Calculations on Ta at the Σ9 (114)[1-10] symmetric tilt grain boundary in fcc Ir (0.8 solute atoms per nm²) with PBEsol (remark: the same calculation in r2SCAN missed its lab check; a lower structure may exist) yield a minimum segregation energy over all sites, relative to the most stable bulk Ir site (negative if bound) of -0.67 eV.